Computed values

crystal, system, method, remark, bonded C–O distance [Å], bonded C–W distance [Å], r(C_ads–N_surf) [Å], height above the topmost non-hydrogen atom of the adsorbate-free surface [Å]
bare (10-10) face of AlN, "C atom (in C6O5W; bonded to O and W, and to N of the surface) of reacted W(CO)6 (split into C6O5W (on Al and N) and O (on Al)), surface coverage 1.08 nm⁻²", r²SCAN+rVV10, other products may be lower, 1.28, 2.23, 1.40, 1.3